Calculated properties

compound; symmetry; case; theory; calculated E_gap [eV]; experiment
SrIn2O4; I4/mmm; -; PBEsol+D3(BJ); 0.66; SrIn2O4 (tunnel structure, Pnma): band gap = 3.6 eV
monoclinic PdTeO3; P21/m; +2% biaxial strain in the (001) plane; GW (G0W0@r2SCAN); 2.04; -